Calculated properties

ordered Cd0.5Zn0.5Se (R3m), (0001) biaxial strain, ε = -1% | Stillinger-Weber (force field) | E_strained − E_unstrained 2.087 meV/atom | mean in-plane stress σ∥ (positive = tensile) -1.337 GPa